Simulation summary

DFT (r2SCAN) predicts that Cu3 Ga2 Sr1 (P6/mmm) has an electronic density of states at the Fermi level N(EF) of 0.51 per eV per atom.
DFT (r2SCAN) gives Nb2 Si6 Ta1 (C222) an electronic density of states at the Fermi level N(EF) of 0.33 per eV per atom.
DFT (r2SCAN) predicts that Fe6 Nb1 P4 (P-6m2) has an electronic density of states at the Fermi level N(EF) of 0.25 per eV per atom.
DFT (r2SCAN) gives Ca1 Ga1 Ge1 Rh2 (I4mm) an electronic density of states at the Fermi level N(EF) of 0.39 per eV per atom.